Calculated properties

Within PET-OMat-S (machine-learned potential), C2Si (P3m1, #156) is found to have a lowest optical phonon at the zone centre (negative if imaginary) of 226.1 cm⁻¹.

cesium peroxide (Immm, #71) was studied in GGA-PBEsol, where its hole mass (harmonic mean over directions) equals 1.509 m_e.